DFT results

Compound	Space group	Functional	Remark	Result
Sc3AlO6	R-3	PBEsol	doubtful	hole conductivity effective mass (directional harmonic mean) 2.635 mₑ
SiGa	I-4m2	AM05	-	volume 16.5 Å3/atom